Simulation summary

r2SCAN meta-GGA gives the (310) surface of MnAg3Au2 [C2/m] a specific surface energy of 0.99 J m-2.
r2SCAN meta-GGA gives the Pd3B2 (11-26) surface [R-3c, no. 167] a work function of 4.73 eV.
r2SCAN meta-GGA predicts that the NiPtAl2 (111) surface [Fm-3m, no. 225] (spin-restricted) has a specific surface energy of 1.56 J m-2.
DFT-LDA gives the TaIr2 (210) surface [Pnma, no. 62] a specific surface energy of 2.87 J m-2.
r2SCAN meta-GGA gives BaCaPd4Si4 [P4/nmm, no. 129] a net spin moment of 0.00 μ_B/atom.
DFT (HSE06) gives Al3MoO6 [R3] (start: HSE06) a HSE06 starting-point band gap for G0W0 of 3.87 eV.
r2SCAN meta-GGA gives Li2ZnF4 [R-3, no. 148] a G-modulus of 8 GPa and a Young's modulus of elasticity of 23 GPa.
r2SCAN+rVV10 predicts that GeAs2O7 [R-3c] has a splitting between the lowest and next conduction bands at the conduction band minimum of 1.51 eV, a minimum VB1–VB2 splitting over states near the VBM of 0.00 eV, a minimum eigenvalue of the hole effective-mass tensor of 4.81 m0, a hole effective mass in the heaviest direction of 5.36 m0, an energy separation between the VBM and the opposite-spin valence band edge of 0.00 eV and a splitting between the top two valence bands at the VBM of 0.00 eV.